Simulation summary

Calculations on hexagonal Nb1 Re1 S2 Te2 [#187] with rev-vdW-DF2 yield a density of states within about 0.2 eV of the Fermi energy of 0.560 states/eV per atom.
With DFT-PBEsol, we obtain for orthorhombic RhGe (+1.6% [100] uniaxial strain) a density of states within about 0.2 eV of the Fermi energy of 0.436 states/eV per atom, an energy difference ΔE with respect to the unstrained lattice of 2.178 meV/atom and a σ_uniaxial (tensile > 0) of 3.122 GPa.
Calculations on Mn3NiN [Pm-3m] (-1.5% uniaxial strain along [001]) with DFT-PBEsol (remark: doubtful) yield a density of states within about 0.2 eV of the Fermi energy of 1.079 states/eV per atom.
Calculations on trigonal Hf2 Se3 Te3 Zr1 [#156] ((0001) in-plane biaxial strain of +1%) with PBE+D3(BJ) yield a density of states within about 0.2 eV of the Fermi energy of 0.207 states/eV per atom, an energy difference ΔE with respect to the unstrained lattice of 1.720 meV/atom and a mean in-plane stress σ∥ (positive = tensile) of 1.034 GPa.